Calculations on In on a lattice site next to the C interstitial (In_Si–C_i) in Si (elemental silicon) (charge 0, spin 1/2, about Cs symmetry, nucleus: Si with 1 C at 1.80 Å, 3 Si at 2.33 to 2.48 Å and 1 In at 3.02 Å, 1.8 Å from the atom with the most spin) with DD-PBE0 on HSE06 geometries (remark: sensitive to the k-mesh; rough, as it's sensitive to the k-mesh; the isotropic part lacks core polarization) yield a ²⁹Si Fermi contact term of 25.5 MHz and a ²⁹Si anisotropic hyperfine parameter b (with A∥ = a + 2b) of -0.81 MHz. Calculations on Cl at the C position next to the O interstitial (Cl_C–O_i) in 4H-carborundum (4H polytype, charge 0, spin 1/2, on the quasi-cubic site of C, about Cs symmetry, nucleus: Si with 4 C at 1.90 to 1.91 Å, 3.38 Å from the atom with the most spin) with r2SCAN on HSE06 geometries (remark: the isotropic part lacks core polarization) yield a ²⁹Si Fermi contact term of -55.8 MHz and a ²⁹Si anisotropic hyperfine parameter b (with A∥ = a + 2b) of -2.35 MHz.